Simulation summary

Al4La3 in Immm, no. 71 | r2SCAN meta-GGA | average interband contribution to Im(ε) in the 800–2500 nm range 31
CoLaC2 in Amm2, no. 38 | r2SCAN meta-GGA | average interband contribution to Im(ε) in the 800–2500 nm range 15
ZnRh4B3 in Pmmm, no. 47 | r2SCAN meta-GGA | average interband contribution to Im(ε) in the 800–2500 nm range 27
Ni2CaSi2 in I4/mmm, no. 139 | r2SCAN meta-GGA | average interband contribution to Im(ε) in the 800–2500 nm range 27
Cr2W3V2 in R-3m, no. 166 | r2SCAN meta-GGA | average interband contribution to Im(ε) in the 800–2500 nm range 44
AlCr2V3 in P4/mmm, no. 123 | r2SCAN meta-GGA | average interband contribution to Im(ε) in the 800–2500 nm range 32
Zr3Pt4Zn2 in C2/m | r2SCAN meta-GGA | average interband contribution to Im(ε) in the 800–2500 nm range 40
In3Y2 in Cmce, no. 64 | r2SCAN meta-GGA | average interband contribution to Im(ε) in the 800–2500 nm range 26
BaNi2N4 in Cmmm | r2SCAN meta-GGA | average interband contribution to Im(ε) in the 800–2500 nm range 6.9
Y2Ru4Ge3P in P4mm | r2SCAN meta-GGA | average interband contribution to Im(ε) in the 800–2500 nm range 20
GaIn4Ba2Ge3 in P-4m2, no. 115 | r2SCAN meta-GGA | average interband contribution to Im(ε) in the 800–2500 nm range 27
Au6Cu6La in Immm, no. 71 | r2SCAN meta-GGA | average interband contribution to Im(ε) in the 800–2500 nm range 55
Zn3Sr3Si2 in Cmcm, no. 63 | r2SCAN meta-GGA | average interband contribution to Im(ε) in the 800–2500 nm range 20
CaNi6Sb4 in P-6m2 | r2SCAN meta-GGA | average interband contribution to Im(ε) in the 800–2500 nm range 34
ZnAu4Pd4 in I4/mmm, no. 139 | r2SCAN meta-GGA | average interband contribution to Im(ε) in the 800–2500 nm range 24
Cu5Pt2 in C2/m, no. 12 | r2SCAN meta-GGA | average interband contribution to Im(ε) in the 800–2500 nm range 37